{"compound": "zinc(II) sulfide (ZnS)", "space_group": "F4̄3m", "system": "coherent twin interface on the (111) plane, rotational twin, out-of-plane strain of −3%, with the work done against the resulting stress, held constant, included", "method": "r2SCAN", "expansion normal to the fault [Å]": 0.013, "step in an electron's potential energy across the fault (going towards the cation face) [eV]": 0.015}
{"compound": "boron arsenide (BAs)", "space_group": "F4̄3m", "system": "intrinsic-type stacking fault on the (111) plane, at an electron carrier density ne of 2×10^20 cm^-3", "method": "r2SCAN", "expansion normal to the fault [Å]": 0.042}
{"compound": "ZnO", "space_group": "P63mc", "system": "inversion domain boundary of the type IDB* on (10-10), with 2×10²⁰ free holes per cm³", "method": "r2SCAN", "expansion normal to the fault [Å]": 0.063}
{"compound": "Rh", "space_group": "Fm-3m", "system": "twin lamella three spacings thick on (111), both faces together", "method": "r2SCAN", "remark": "rough", "expansion normal to the fault [Å]": 0.00}
{"compound": "germanium (Ge)", "space_group": "Fd3̄m", "system": "intrinsic-type stacking fault on the (111) plane, p = 2×10²⁰ cm⁻³", "method": "r2SCAN", "expansion normal to the fault [Å]": 0.055}
{"compound": "the I2 stacking fault on (0001) in a random hcp Ru0.833W0.167 alloy", "system": "without segregation", "method": "r2SCAN", "remark": "rough", "expansion normal to the fault [Å]": 0.07}
{"compound": "the intrinsic stacking fault on (111) in a random fcc Ag0.5Au0.5 alloy", "system": "without segregation", "method": "r2SCAN", "remark": "rough", "expansion normal to the fault [Å]": 0.03}
{"compound": "iridium (Ir)", "space_group": "Fm3̄m", "system": "coherent twin interface on the (111) plane, 3% out-of-plane compression, with work against the resulting constant stress counted in the energy", "method": "r2SCAN", "remark": "rough", "expansion normal to the fault [Å]": -0.01}